{"compound": "bare Cu(111)", "system": "ordered monolayer of the phosphonic acid C6H7O3P (R-PO(OH)2 → RPO3* + H2, R = phenyl), 4.55 molecules per nm², 2 per cell", "method": "optB88-vdW on rev-vdW-DF2 geometries", "remark": "not checked against measurements; noisy by about 0.05 eV", "substrate work function before coating [eV]": 5.08}